Simulation summary

With r²SCAN+rVV10, we obtain for a (100)-oriented ordered Bi2Te2.5Se0.5 surface in C2/m (outermost layer half a plane of TeSe, subsurface Bi) a work function Φ of 4.50 eV.

With r2SCAN, we obtain for the (103) surface of La3Ni2P2N3 in I4/mmm (ending in half a plane of La over La and Ni) a work function Φ of 2.95 eV.